* the gas-phase protolysis Ir(acac)(cod) + (CH3)2NNH2 → Ir(CH3N(CH3)NH)(cod) + Hacac, Hacac: acetylacetone (enol), acac: acetylacetonate, cod: 1,5-cyclooctadiene: ωB97M-V//ωB97X-D3(BJ) Eckart tunnelling factor κ at 100 °C for the highest TS 1, Eckart tunnelling factor κ at 200 °C for the highest TS 1, Eckart tunnelling factor κ at 300 °C for the highest TS 1, Eckart tunnelling factor κ at 400 °C for the highest TS 1
* the gas-phase ligand exchange BBr3 + SiCl4 → BBr2Cl + SiBrCl3: ωB97M-V//ωB97X-D3(BJ) Eckart tunnelling factor κ at 100 °C for the highest TS 1, Eckart tunnelling factor κ at 200 °C for the highest TS 1, Eckart tunnelling factor κ at 300 °C for the highest TS 1, Eckart tunnelling factor κ at 400 °C for the highest TS 1
* gas-phase reaction BCl2I + HI → BClI2 + HCl: ωB97M-V//ωB97X-D3(BJ) Eckart tunnelling factor κ at 100 °C for the highest TS 1.9, Eckart tunnelling factor κ at 200 °C for the highest TS 1.5, Eckart tunnelling factor κ at 300 °C for the highest TS 1.3, Eckart tunnelling factor κ at 400 °C for the highest TS 1.2
* gas-phase ligand exchange between HfH2F2 and SiH4 to form HfH3F and SiH3F: ωB97M-V//ωB97X-D3(BJ) Eckart tunnelling factor κ at 100 °C for the highest TS 1, Eckart tunnelling factor κ at 200 °C for the highest TS 1, Eckart tunnelling factor κ at 300 °C for the highest TS 1, Eckart tunnelling factor κ at 400 °C for the highest TS 1
* gas-phase ligand exchange between TiH3I and SiH4 to form TiH4 and SiH3I: ωB97M-V//ωB97X-D3(BJ) Eckart tunnelling factor κ at 100 °C for the highest TS 1, Eckart tunnelling factor κ at 200 °C for the highest TS 1, Eckart tunnelling factor κ at 300 °C for the highest TS 1, Eckart tunnelling factor κ at 400 °C for the highest TS 1
* gas-phase ligand-exchange pathway from Ir(acac)(CO)2 + GeH4 to IrH(CO)2 + GeH3OC(CH3)(CHC(CH3)(O)), acac: acetylacetonate: ωB97M-V//ωB97X-D3(BJ) Eckart tunnelling factor κ at 100 °C for the highest TS 1, Eckart tunnelling factor κ at 200 °C for the highest TS 1, Eckart tunnelling factor κ at 300 °C for the highest TS 1, Eckart tunnelling factor κ at 400 °C for the highest TS 1
* gas-phase protolysis Ni(Me-amd)2 + HCOOH → Ni(Me-amd)(HCOO) + HMe-amd, HMe-amd: N,N'-dimethylacetamidine, Me-amd: N,N'-dimethylacetamidinate: ωB97M-V//ωB97X-D3(BJ) (remark: spin-contaminated) Eckart tunnelling factor κ at 100 °C for the highest TS 1, Eckart tunnelling factor κ at 200 °C for the highest TS 1, Eckart tunnelling factor κ at 300 °C for the highest TS 1, Eckart tunnelling factor κ at 400 °C for the highest TS 1
* reaction of Si(CH3)3(N(CH3)2) with HBr in the gas phase to give SiBr(CH3)2(N(CH3)2) and CH4: ωB97M-V//ωB97X-D3(BJ) Eckart tunnelling factor κ at 100 °C for the highest TS 1.1, Eckart tunnelling factor κ at 200 °C for the highest TS 1.1, Eckart tunnelling factor κ at 300 °C for the highest TS 1, Eckart tunnelling factor κ at 400 °C for the highest TS 1
* gas-phase ligand exchange between RuOF4 and SiH(CH3)3 to form RuH(O)F3 and SiF(CH3)3: ωB97M-V//ωB97X-D3(BJ) Eckart tunnelling factor κ at 100 °C for the highest TS 1, Eckart tunnelling factor κ at 200 °C for the highest TS 1, Eckart tunnelling factor κ at 300 °C for the highest TS 1, Eckart tunnelling factor κ at 400 °C for the highest TS 1
* the gas-phase protolysis Ta(OH)F4 + H2O → Ta(OH)2F3 + HF: ωB97M-V//ωB97X-D3(BJ) Eckart tunnelling factor κ at 100 °C for the highest TS 1, Eckart tunnelling factor κ at 200 °C for the highest TS 1, Eckart tunnelling factor κ at 300 °C for the highest TS 1, Eckart tunnelling factor κ at 400 °C for the highest TS 1
* gas-phase ligand exchange between VCl4 and Si2H6 to form VHCl3 and SiH3SiH2Cl: ωB97M-V//ωB97X-D3(BJ) Eckart tunnelling factor κ at 100 °C for the highest TS 1, Eckart tunnelling factor κ at 200 °C for the highest TS 1, Eckart tunnelling factor κ at 300 °C for the highest TS 1, Eckart tunnelling factor κ at 400 °C for the highest TS 1
* oxidative addition reaction NiCl2 + N2H4 → Ni(NH2)2Cl2 in the gas phase: ωB97M-V//ωB97X-D3(BJ) (remark: spin-contaminated) Eckart-barrier tunnelling transmission coefficient at 100 °C for the highest saddle point along the triplet reaction path 1, Eckart-barrier tunnelling transmission coefficient at 200 °C for the highest saddle point along the triplet reaction path 1, Eckart-barrier tunnelling transmission coefficient at 300 °C for the highest saddle point along the triplet reaction path 1, Eckart-barrier tunnelling transmission coefficient at 400 °C for the highest saddle point along the triplet reaction path 1